BaSr2Ga3 [P-1] was studied in PET-OMAD-S (machine-learned potential), where its formation energy equals -0.4 eV/atom.
Within r2SCAN+SOC, ordered Zr0.5Ti0.5WN [Amm2] is found to have a formation energy of -0.7 eV/atom.
YZrAs2 [R-3m] was studied in TM, where its formation energy equals -1.4 eV/atom.
Within PET-OMat-S (machine-learned potential), HfCrPt4 [Pmmm] (remark: not the ground state) is found to have a formation energy of -0.6 eV/atom.
ordered In0.6Al0.4P0.4Sb0.6 [R3m] was studied in SevenNet-0 (machine-learned potential), where its formation energy equals -0.2 eV/atom.
Within optB88-vdW, La2SnSe [R-3m] is found to have a formation energy of -1.4 eV/atom.
Within rVV10, Sn2S2SeTe [P3m1] is found to have a formation energy of -0.3 eV/atom.
BaSiSe3 [C2/m] was studied in HSE06 hybrid DFT, where its formation energy equals -1.3 eV/atom.
Within r2SCAN-L, TiNbCAs [P-6m2] is found to have a formation energy of -0.9 eV/atom.
Within r2SCAN meta-GGA, HfV2Al4 [I4/mmm] is found to have a formation energy of -0.4 eV/atom.
ScCu5 [F-43m] was studied in RPA@r2SCAN, where its formation energy equals -0.2 eV/atom.
MgZnHgO3 [P2/m] was studied in GAM, where its formation energy equals -1.1 eV/atom.
Hf2TiTe3H6 [Cm] was studied in DFT (PBEsol), where its formation energy equals -0.5 eV/atom.
BaSrIn [F-43m] was studied in DFT (PBEsol), where its formation energy equals -0.2 eV/atom.
Within HSE06 hybrid DFT, ZrTaAlC [P-3m1] (remark: doubtful: it includes the strain energy of another functional's geometry) is found to have a formation energy of -0.7 eV/atom.
Ta2RuAlN2 [P4/nmm] was studied in HSE06 hybrid DFT, where its formation energy equals -0.7 eV/atom.
ordered AgBiS1.5Se0.5 [C2] was studied in r2SCAN meta-GGA, where its formation energy equals -0.3 eV/atom.
CaAl2Sb2 [R-3m] was studied in rSCAN (remark: doubtful: it includes the strain energy of another functional's geometry), where its formation energy equals -0.5 eV/atom.
Mg2Hg4Se5Te [P3m1] was studied in r2SCAN meta-GGA, where its formation energy equals -0.6 eV/atom.
Within MACE-MPA-0 (machine-learned potential), ordered Sn0.25Ge0.5Si0.25S2 [P-4] is found to have a formation energy of -0.4 eV/atom.
Within SevenNet-l3i5 (machine-learned potential), Ba3Sr2CaF6 [C2/m] (remark: doubtful: it relaxed to a cell whose proportions differ from the given one's by over 8%) is found to have a formation energy of -2.9 eV/atom.
Within PET-MAD-S 1.6 (machine-learned potential), NaSrInF6 [P312] is found to have a formation energy of -3.4 eV/atom.
NbMo [Imma] was studied in optPBE-vdW (remark: doubtful: it includes the strain energy of another functional's geometry), where its formation energy equals -0.1 eV/atom.
Within r2SCAN meta-GGA, MgSnF6 [Fm-3m] is found to have a formation energy of -3.2 eV/atom.